{"formula": "As2H7Si2", "sg": "P-1", "xc": "DD-RSH-CAM with spin-orbit coupling", "calculated excess of the least direct gap over the band gap by DD-RSH-CAM [eV]": 0.12}
{"formula": "As18H16S22", "sg": "P-1", "xc": "DD-RSH-CAM with spin-orbit coupling", "calculated excess of the least direct gap over the band gap by DD-RSH-CAM [eV]": 0.00}
{"formula": "CuLuSe2", "sg": "C2/m", "xc": "DD-RSH-CAM with spin-orbit coupling", "calculated excess of the least direct gap over the band gap by DD-RSH-CAM [eV]": 0.08}
{"formula": "CdHgInO14Ta3Tl2", "sg": "C2/c", "xc": "DD-RSH-CAM with spin-orbit coupling", "calculated excess of the least direct gap over the band gap by DD-RSH-CAM [eV]": 0.02}
{"formula": "AlHHgO5Si", "sg": "Pnma", "xc": "DD-RSH-CAM with spin-orbit coupling", "calculated excess of the least direct gap over the band gap by DD-RSH-CAM [eV]": 0.06}
{"formula": "BiAlO3", "sg": "Pmc21", "xc": "DD-RSH-CAM with spin-orbit coupling", "calculated excess of the least direct gap over the band gap by DD-RSH-CAM [eV]": 0.46}
{"formula": "GaInO5Zn2", "sg": "P6_3/mmc", "xc": "DD-RSH-CAM with spin-orbit coupling", "calculated excess of the least direct gap over the band gap by DD-RSH-CAM [eV]": 0.00}
{"formula": "Ge4SSe3", "sg": "P-1", "xc": "DD-RSH-CAM with spin-orbit coupling", "calculated excess of the least direct gap over the band gap by DD-RSH-CAM [eV]": 0.00}
{"formula": "Ca4MgTe5", "sg": "R-3m", "xc": "DD-RSH-CAM with spin-orbit coupling", "calculated excess of the least direct gap over the band gap by DD-RSH-CAM [eV]": 0.79}
{"formula": "Be7O6S", "sg": "R3", "xc": "DD-RSH-CAM", "calculated excess of the least direct gap over the band gap by DD-RSH-CAM [eV]": 0.06}
{"formula": "C2N4O6SeY6", "sg": "P-3m1", "xc": "DD-RSH-CAM with spin-orbit coupling", "calculated excess of the least direct gap over the band gap by DD-RSH-CAM [eV]": 0.00}
{"formula": "H6Rb2SiZn", "sg": "P6_3mc", "xc": "DD-RSH-CAM with spin-orbit coupling", "calculated excess of the least direct gap over the band gap by DD-RSH-CAM [eV]": 0.08}
{"formula": "AgAs4InSi2", "sg": "I-4", "xc": "DD-RSH-CAM with spin-orbit coupling", "calculated excess of the least direct gap over the band gap by DD-RSH-CAM [eV]": 0.00}
{"formula": "GaInS2", "sg": "Pmn2_1", "xc": "DD-RSH-CAM with spin-orbit coupling", "calculated excess of the least direct gap over the band gap by DD-RSH-CAM [eV]": 0.27}
{"formula": "BeHgS2", "sg": "I-42d", "xc": "DD-RSH-CAM with spin-orbit coupling", "calculated excess of the least direct gap over the band gap by DD-RSH-CAM [eV]": 0.00}
{"formula": "chalcopyrite As2BeSn", "xc": "DD-RSH-CAM with spin-orbit coupling", "calculated excess of the least direct gap over the band gap by DD-RSH-CAM [eV]": 0.17}
{"formula": "FRb", "sg": "P6_3/mmc", "xc": "DD-RSH-CAM with spin-orbit coupling", "calculated excess of the least direct gap over the band gap by DD-RSH-CAM [eV]": 0.13}
{"formula": "AlO2Tl", "sg": "R32", "xc": "DD-RSH-CAM with spin-orbit coupling", "calculated excess of the least direct gap over the band gap by DD-RSH-CAM [eV]": 0.34}
{"formula": "h-MgO", "xc": "DD-RSH-CAM", "calculated excess of the least direct gap over the band gap by DD-RSH-CAM [eV]": 0.00}
{"formula": "AlMg2N3Sr", "sg": "Pnnm", "xc": "DD-RSH-CAM with spin-orbit coupling", "calculated excess of the least direct gap over the band gap by DD-RSH-CAM [eV]": 0.00}
{"formula": "Y3BiO6", "sg": "Ia-3", "xc": "DD-RSH-CAM with spin-orbit coupling", "calculated excess of the least direct gap over the band gap by DD-RSH-CAM [eV]": 0.00}
{"formula": "F2O5Zn6", "sg": "I-4m2", "xc": "DD-RSH-CAM with spin-orbit coupling", "calculated excess of the least direct gap over the band gap by DD-RSH-CAM [eV]": 0.00}
{"formula": "SrPbIn2Ge8N14", "sg": "P3", "xc": "DD-RSH-CAM with spin-orbit coupling", "calculated excess of the least direct gap over the band gap by DD-RSH-CAM [eV]": 0.19}
{"formula": "Ba4H6Lu3NaO6", "sg": "R-3", "xc": "DD-RSH-CAM with spin-orbit coupling", "calculated excess of the least direct gap over the band gap by DD-RSH-CAM [eV]": 0.07}